Computed values

- K3FeAs2 (Ibam): r²SCAN+rVV10 computed bandgap 0.6 eV
- C16H18ClN3O2 (P-1): HSE06 computed bandgap 2.9 eV
- CmFePO (P4/nmm): HSE06 computed bandgap 1.0 eV
- SrSn(PO4)2 (C2/c): GW (G₀W₀@r²SCAN) computed bandgap 7.3 eV; vs expt.: SrSn(PO4)2 (phase not stated): optical gap 3.76 eV (UV absorption edge, UV-Vis absorption)
- antifluorite lithium polonide: HSE06 computed bandgap 2.7 eV
- BaSr2CuF8 (P-1): HSE06 computed bandgap 5.4 eV
- Ti4Fe (I4/mmm): r²SCAN computed bandgap 0.0 eV
- La2BiF11 (Ibam): HSE06 computed bandgap 3.4 eV
- Fe4Al2C (I41/amd): HSE06 computed bandgap 0.0 eV
- Ac2MnInO6 (C2/m): HSE06 computed bandgap 2.3 eV
- Ni4PdPt4 (I4/mmm): HSE06 computed bandgap 0.0 eV
- Ca3YS4 (Cmmm): r²SCAN computed bandgap 0.0 eV
- ErScO2Te (P21/m): r²SCAN (remark: 4f levels left out) computed bandgap 1.7 eV
- Na2SeF6 (P-31m): r²SCAN computed bandgap 4.7 eV
- Sc4MgPdZn2 (R-3m): r²SCAN computed bandgap 0.0 eV
- EuMgNiH4 (P2_13): HSE06 computed bandgap 2.1 eV
- Np2PON (P3m1): r²SCAN computed bandgap 0.1 eV
- AgGa(IO3)4 (P-1): HSE06 computed bandgap 4.3 eV
- V2O3(SO4)2 (P2_1/c): HSE06 computed bandgap 3.8 eV
- Ba3PBr2 (Fddd): r²SCAN+rVV10 computed bandgap 0.0 eV
- La3Rh7B2 (I4/mmm): r²SCAN computed bandgap 0.0 eV
- KTaI3Cl3 (R3m): r²SCAN+rVV10 computed bandgap 1.4 eV
- Rb2CrI4 (I4/mmm): HSE06 computed bandgap 0.0 eV
- Li2V3O6 (P1): HSE06 computed bandgap 2.1 eV